{"compound": "TmRu", "space_group": "Pm-3m, cubic", "system": "(221) surface", "method": "r²SCAN", "work function φ [eV]": 3.72}